DFT results

reaction Ru(dmpd)2* → Ru(CH3C(CH)CHC(CH2)CH3)(dmpd)* + H* on Ru(0001) precovered with 0.6 dmpd per nm², 1.59 nm² cell, dmpd: 2,4-dimethylpentadienyl | r²SCAN+rVV10//rev-vdW-DF2 (remark: the same calculation in rev-vdW-DF2 missed its lab check on clean surfaces' barriers; any barrier to entering the layer is left out) | energy of the transition state relative to the gas-phase reactant -1.50 eV
reaction Ir(hfac)(CO)2* → Ir(CO)2* + hfac* on Ir(211) precovered with 7.7 CO per nm², 1.82 nm² cell, hfac: hexafluoroacetylacetonate | r²SCAN+rVV10//rev-vdW-DF2 (remark: the same calculation in rev-vdW-DF2 missed its lab check on clean surfaces' barriers; only an estimate, as no saddle converged) | energy of the transition state relative to the gas-phase reactant -1.83 eV | energy of the transition state less that on the clean surface, both relative to the gas 2.84 eV